Calculated properties

SrTeO3 (space group C2/c)
functional: r2SCANh
magnetic moment: 0.00 μB per atom

Be3NiTa2 (space group R-3m)
functional: r2SCAN
magnetic moment: 0.24 μB per atom

Nb2GaC MAX phase (space group P63/mmc)
functional: PBEsol
magnetic moment: 0.00 μB per atom

AuLi2PO4 (space group Pmn2_1)
functional: HSE06
magnetic moment: 0.00 μB per atom

Bi3MnLiNa (space group P4/nmm)
functional: r2SCAN+rVV10
magnetic moment: 0.00 μB per atom

ordered Ga0.5Al0.5Ge0.5Si0.5As (space group P3m1)
functional: r2SCAN
magnetic moment: 0.00 μB per atom

Nb2TiMgBa4O12 (space group R-3m)
functional: r2SCAN
magnetic moment: 0.00 μB per atom

Ru3YB2 (space group P6/mmm)
functional: PBEsol
magnetic moment: 0.00 μB per atom

TcTa3 (space group P4/nmm)
functional: r2SCAN
magnetic moment: 0.00 μB per atom

TaSn2Pb4AsO13 (space group Pmn2_1)
functional: r2SCAN
magnetic moment: 0.00 μB per atom

PaGeTe (space group P4/nmm)
functional: optB86b-vdW
magnetic moment: 0.00 μB per atom

AlLa2I3 (space group P-6m2)
functional: r2SCAN
remark: the magnetic order is undecided
magnetic moment: 0.19 μB per atom